ordered CdSn0.5Si0.5N2 (Pc, monoclinic), shear strain of +4.5% between the [010] and [001] directions by r2SCAN+rVV10 → theoretical energy gap 0.84 eV
YbMg2SbBi (P3m1, trigonal), uniaxially strained by -2.25% along [0001] by GGA-PBEsol → theoretical energy gap 0.00 eV
CoNbO4 (Cmmm) by MS2 → theoretical energy gap 0.00 eV
ordered In0.2Al0.8Sb (R3m, rhombohedral) by GGA-PBEsol → theoretical energy gap 0.82 eV
Sc2Ge2Te5 (P-3m1, trigonal) by GW (G0W0 from PBE) → theoretical energy gap 1.00 eV
ordered ZnS0.5Se0.5 (P3m1, trigonal), uniaxial ε_[11-20] = +2%, ε⊥ = 0 by HSE06@PBE → theoretical energy gap 2.28 eV
Ge2Y2Te5 (P-3m1, trigonal) by HSE → theoretical energy gap 1.27 eV
bcc cesium by r²SCAN → theoretical energy gap 0.00 eV [experiment: band gap 0 eV (bcc, a metal, no gap)]